DFT results

According to HSE, the neutral selenium vacancy (VSe) in Zn₄S₂SeTe (Pmm2) (32-atom supercell, elemental reference states) (remark: doubtful: it includes the strain energy of another functional's geometry) has a ΔE_f of 3.48 eV.
At the rVV10 level, the neutral hydrogen interstitial (Hᵢ) in Sr₂SnI₆ (R-3m) (36-atom supercell, elemental reference states) shows a ΔE_f of 1.91 eV.
At the r2SCAN+D3(BJ)-ATM+SOC level, a neutral tantalum-on-molybdenum antisite defect (TaMo) (next to 8 Mo) in TaMo₃ (P4/mmm) (tantalum-rich, 32 atoms/cell) (remark: doubtful: it includes the strain energy of another functional's geometry) shows a ΔE_f of -0.58 eV.
At the vdW-DF-cx level, a neutral In-on-P antisite (site 3 of 4) in In7P4Sb3 (P1) (28-atom cell, from the pure elements) shows a ΔE_f of 1.77 eV.
According to GGA-PBEsol, the neutral titanium vacancy (VTi) in TiNb₂ (I4/mmm) (niobium-rich, 27 atoms/cell) has a ΔE_f of 2.49 eV.
According to r2SCAN+SOC, a neutral Pd-on-La antisite (15-fold site) in La3Pd (Cmcm) (24-atom cell, Pd-rich) has a ΔE_f of -0.02 eV.
At the r²SCAN level, the neutral xenon interstitial (Xeᵢ) in BaCa₆Mg₂ (P4/mmm) (36-atom supercell, elemental reference states) shows a ΔE_f of 2.21 eV.
At the HSE level, a neutral platinum-on-silver antisite defect (PtAg) in Pt₇Ag (Fm-3m) (silver-rich, 32 atoms/cell) (remark: doubtful: it includes the strain energy of another functional's geometry) shows a ΔE_f of 0.54 eV.
According to MACE-MPA-0 (machine-learned potential), a neutral gallium-on-zirconium antisite defect (GaZr) in Zr₄CuGa (I422) (24-atom supercell, elemental reference states) (remark: doubtful: it relaxed to a cell whose proportions differ from the given one's by over 8%) has a ΔE_f of 0.13 eV.
According to optB88-vdW, the neutral platinum vacancy (VPt) (site 2 of 3) in Ti₅Pt₅Ge₃Si₂ (Imm2) (30-atom supercell, elemental reference states) (remark: doubtful: it includes the strain energy of another functional's geometry) has a ΔE_f of 2.98 eV.
At the AM05 level, the neutral bismuth vacancy (VBi) in PtBi₂Se (R-3m) (28-atom supercell, elemental reference states) (remark: doubtful: it includes the strain energy of another functional's geometry) shows a ΔE_f of 2.16 eV.
At the r²SCAN level, the neutral nitrogen vacancy (VN) (next to 1 Ga and 3 Si) in Zn₃Ga₂Si₃N₈ (Cmm2) (32-atom supercell, elemental reference states) shows a ΔE_f of 5.43 eV.
According to r2SCAN+rVV10, the neutral oxygen interstitial (Oᵢ) in HgZn₂SSe₂ (Pm) (24-atom supercell, elemental reference states) has a ΔE_f of -0.13 eV.
According to HSE, a neutral Se vacancy (next to 1 Al and 2 In) in AgIn4AlSe8 (P-42m) (28-atom cell, from the pure elements) (remark: doubtful: it includes the strain energy of another functional's geometry) has a ΔE_f of 2.36 eV.
According to GGA-PBEsol, a neutral magnesium-on-palladium antisite defect (MgPd) (site 4 of 5) in MgTiPd₁₄ (P4/mmm) (32-atom supercell, elemental reference states) has a ΔE_f of -0.80 eV.
According to vdW-DF-C09, the neutral nickel vacancy (VNi) (site 2 of 3) in IrPd₃Ni₄Si₈ (Cm) (32-atom supercell, elemental reference states) (remark: doubtful: it includes the strain energy of another functional's geometry) has a ΔE_f of 2.06 eV.